Calculated properties

BEEF-vdW predicts that HfZr<sub>3</sub>O (R-3m) has an electronic DOS in a window of about ±0.4 eV centered on the Fermi energy of 0.849 states/eV per atom. PBEsol gives Sb4Te4SeS3 (P1) a computed bandgap of 0.0 eV. HSE06 predicts that V<sub>3</sub>Mo<sub>2</sub>Ru (P4/mmm) has an electronic DOS in a window of about ±0.4 eV centered on the Fermi energy of 0.460 states/eV per atom. HSE06 gives a Pb-for-Mg substitution in MgCu<sub>5</sub> (F-43m) (substituted fraction x = 1/4) an electronic DOS in a window of about ±0.4 eV centered on the Fermi energy of 0.257 states/eV per atom. LDA predicts that SnZnSe<sub>2</sub> (P6<sub>3</sub>mc) has a hole effective mass (harmonic mean over directions) of 0.354 m0. PBEsol predicts that the (101) surface of SrCoZnP (P4/nmm) (10.6 Å film) has a work function of 3.4 eV. HSE06 predicts that a neutral V_B center in tetragonal ZnIr₅Mg₂B₂ (P4/mbm, #127) (relative to the pure elements, supercell of 40 atoms) (remark: doubtful: it includes the strain energy of another functional's geometry) has a formation enthalpy of 3.0 eV. revTPSS gives SnGe (P-1) an electronic DOS in a window of about ±0.4 eV centered on the Fermi energy of 0.074 states/eV per atom.